DFT results

Sc2TeN in P4/mmm by PBEsol -> incompressibility 100 GPa
In2Zr6N in P4/mmm, on the lattice of Ti6In2N by PBEsol -> density of states N(E) averaged over approximately EF ± 0.2 eV 0.808 states/eV per atom
chalcopyrite CdGeAs2 in I-42d, at 1 GPa by evGW@r²SCAN -> calculated Eg 0.59 eV [experimental value: CdGeAs2 (I-42d) at ambient pressure: band gap 0.53 eV (0 K)]
cinnabar-type HgO, -0.75% biaxial strain in the (10-10) plane by r²SCAN+D4 -> calculated Eg^dir 1.828 eV
Zn4MgSe5 in I4/mmm by r2SCAN -> density of states N(E) averaged over approximately EF ± 0.2 eV 0.197 states/eV per atom
CuCo3Mo3 in R3m, at 12 GPa by SevenNet-0 (machine-learned potential) -> volume per atom 12.6 Å³ per atom
C3H5N3O8 in Cmc21, -0.5% biaxial strain in the (001) plane by r²SCAN+D3(BJ) (remark: doubtful) -> conduction-band effective mass 6.59 m₀
MgCN2 in R-3m by LDA -> conduction-band effective mass 0.92 m₀
C18H8B2N4O4 in P-1 by rVV10 -> lowest zone-centre optic mode frequency (negative when imaginary) 41.41 cm⁻¹
TiSrO3 in P4mm, on the lattice of BaTiO3 by LDA -> conduction-band effective mass 0.59 m₀ [experimental value: TiSrO3 (phase not stated): electron mass 5 m_e (1.4e+20 carriers per cm³, 0.3 to 4 K, density-of-states, all ellipsoids, n-type, electronic heat capacity)]
α-Ta2C by HSEsol -> calculated Eg 0.00 eV [experimental value: band gap 0 eV (a metal, no gap)]
CoPb2TeO6 in R-3, +2.4% uniaxial strain along [0001] by HSE06 -> calculated Eg 3.44 eV